DFT results

We ran PET-OMat-S (machine-learned potential) on ZrVN2 in P-6m2 and found that its V/N is 10.3 Å³/atom.